First-principles data

Formula & System & Method & Remark & Energy relative to the mean of the two neighbouring charge states (positive if this form is never stable) [eV] \\
\hline
InGaZnO4 quenched into the amorphous state at 3 K ps⁻¹ & O vacancy (charge +1; the missing O was bonded to 1 In, 1 Ga and 2 Zn; nearest metals Ga at 1.8 Å, Zn at 2.1 Å, Zn at 2.5 Å, In at 2.6 Å and Ga at 3.5 Å) & HSE06 & not checked against measurements; a learned potential made the glass; it may ionize in a larger cell & 0.53 \\